DFT results

| formula | space group | method | result | experimental value |
|---|---|---|---|---|
| orthorhombic InS | - | HSEsol | formation energy -0.64 eV per atom | formation enthalpy = -0.694 eV/atom (298 K) |
| Ba$_{17}$Cr$_{12}$RhS$_{36}$ | P1 | HSE | computed band gap 1.36 eV | - |